Computed values

Task: estimate the GGA-PBE result for brucite (H2MgO2).
Answer: incompressibility 39 GPa
When it is measured, the bulk modulus is 39.6 GPa (brucite).